{"compound": "(103)-oriented Ni2DyGe2 surface", "space_group": "I4/mmm, #139", "method": "PET-MAD", "transition-state energy for N2 dissociation (MLIP energies and geometries) [eV]": 2.25, "ΔE_ads of undissociated N2 (relaxed and computed with an ML potential) [eV]": -0.42, "MLIP energy of adjacent coadsorbed N2 fragments (MLIP-relaxed structures) [eV]": 1.31}
{"compound": "(001)-oriented PdRuGd2 surface", "space_group": "P4/mmm, #123", "method": "PET-MAD", "transition-state energy for N2 dissociation (MLIP energies and geometries) [eV]": 0.41, "ΔE_ads of undissociated N2 (relaxed and computed with an ML potential) [eV]": -1.12, "MLIP energy of adjacent coadsorbed N2 fragments (MLIP-relaxed structures) [eV]": -1.42}
{"compound": "(0001)-oriented Ni3Sr3Li2P2 surface", "space_group": "R-3m, #166", "method": "PET-MAD", "transition-state energy for N2 dissociation (MLIP energies and geometries) [eV]": 3.24, "ΔE_ads of undissociated N2 (relaxed and computed with an ML potential) [eV]": -0.38, "MLIP energy of adjacent coadsorbed N2 fragments (MLIP-relaxed structures) [eV]": 2.18}
{"compound": "(11-21)-oriented SnIrZr surface", "space_group": "P-62m, #189", "method": "PET-MAD", "transition-state energy for N2 dissociation (MLIP energies and geometries) [eV]": 0.30, "ΔE_ads of undissociated N2 (relaxed and computed with an ML potential) [eV]": -0.99, "MLIP energy of adjacent coadsorbed N2 fragments (MLIP-relaxed structures) [eV]": -1.27}